DFT results

Q: What does PBEsol give for SrAuSi2 (space group Cmcm)?
A: The E_form is -0.52 eV per atom.